First-principles data

With DFT (r2SCAN), we obtain for an O atom (bonded to 1 In and 2 Ga at 1.83 to 2.08 Å) in amorphous In-Ga-Zn oxide (In:Ga:Zn = 3:2:1) (defect-free, quenched sample 2) (remark: such values missed their lab check; a learned potential made the glass) a nuclear quadrupole coupling constant C_Q of ¹⁷O of 5.00 MHz and a quadrupolar asymmetry of 0.17.